First-principles data

1. (10-10)-oriented Y3PtAu2In3 surface (space group P-62m, no. 189), t_film = 6.6 Å: DFT-HSE06 work function φ 3.33 eV
2. (10-11)-oriented CaMg3 surface (space group P63/mmc, no. 194), t_film = 15.7 Å: DFT-HSE06 work function φ 3.48 eV
3. WTi2VC4, film, in (11-20) orientation,, ca. 8 Å thick: DFT (LDA) work function φ 4.22 eV
4. (100)-oriented SrPd2InSi surface (space group P4/nmm, no. 129), t_film = 6.5 Å: HISS work function φ 3.72 eV
5. (010)-oriented La2PdGe2 surface (space group C2/m, no. 12), t_film = 6.6 Å: DFT-PBEsol work function φ 3.37 eV
6. (11-20)-oriented CoCu5Sn6 surface (space group R-3, no. 148), t_film = 7.0 Å: DFT (LDA) work function φ 4.48 eV
7. (010)-oriented Y2Rh2In surface (space group Immm, no. 71), t_film = 8.7 Å: vdW-DF3-opt1 work function φ 3.94 eV
8. (100)-oriented Pd8CuIn2 surface (space group C2/m, no. 12), t_film = 20.0 Å: DFT-PBEsol work function φ 4.43 eV
9. (001)-oriented TaPt surface (space group Pmma, no. 51), t_film = 14.9 Å: DFT-r2SCAN work function φ 4.05 eV
10. SrMg2Au4Al (space group R-3m), (10-10) surface, 3.9 Å film: DFT-HSE06 work function φ 3.06 eV
11. (010)-oriented Au2GaSn2 surface (space group Cmc21, no. 36), t_film = 19.4 Å: DFT-PBEsol work function φ 4.25 eV
12. Mn3Fe, film, in (0001) orientation,, ~12 Å slab cut parallel to {0001} of the hexagonal parent structure, with Sn occupying the outermost Fe sites: HISS work function φ 4.53 eV
13. (100)-oriented Ba2Cu3O5 surface (space group Cmmm, no. 65), t_film = 7.9 Å: DFT-r2SCAN work function φ 4.02 eV
14. HfNb6Mo2, film, in (001) orientation,, thickness ≈ 9 Å, indices referred to the ordered cell: DFT (LDA) work function φ 3.33 eV
15. (101)-oriented Hf4MoGe3 surface (space group I4/mcm, no. 140), t_film = 9.3 Å: DFT-PBEsol work function φ 3.88 eV
16. Ba3Au2Ge4, film, in (001) orientation,, thickness t ≈ 9 Å (ordered-cell indices), Ca substitution at the outermost Ba sites: DFT-HSE06 work function φ 3.86 eV
17. (010)-oriented TaNbMoP3 surface (space group Amm2, no. 38), t_film = 4.9 Å: DFT-HSE06 (remark: doubtful: the cells may differ in a second way, such as a distortion that only some of them made, so their differences needn't come from the stated change) work function φ 4.44 eV
18. (100)-oriented HfGe2BiO8 surface (space group I-4m2, no. 119), t_film = 3.4 Å: DFT (LDA) work function φ 7.27 eV
19. (11-20)-oriented SrPdP surface (space group P63/mmc, no. 194), t_film = 4.1 Å: BLYP work function φ 2.92 eV
20. (10-10)-oriented Nb2W3Mo4 surface (space group P-3m1, no. 164), t_film = 7.7 Å: DFT-PBEsol work function φ 4.13 eV
21. (10-10)-oriented LaScPd2Ga2 surface (space group P-3m1, no. 164), t_film = 3.8 Å: DFT-r2SCAN work function φ 4.14 eV
22. (010)-oriented Y2Cu2Ga surface (space group C2/c, no. 15), t_film = 10.8 Å: DFT-HSE06 work function φ 3.32 eV
23. (110)-oriented PtNi2CuAl2 surface (space group P4mm, no. 99), t_film = 8.2 Å: WC work function φ 4.88 eV
24. PtNi2, (010) film, about 11 Å thick, with Pd for the outermost Ni: DFT-HSE06 (remark: doubtful: the cells may be in different spin or electronic states, so their differences needn't come from the stated change) work function φ 5.15 eV